First-principles data

Within PBEsol, the (010) facet of calcium gallium antimonide (Ca₂GaSb) [#38] (4.6 Å film) is found to have a ⟨dNN⟩ of 2.859 angstrom, a vertical distance between the film's topmost and bottommost nuclei of 2.643 angstrom and a min. internuclear distance of 2.713 angstrom.